Crystal; Symmetry; Functional; Volume per atom [A^3/atom]
Hf2InAlC; P4/mmm; GGA-PBEsol; 16.6
IrNiCu2; Pmm2; optPBE-vdW; 12.7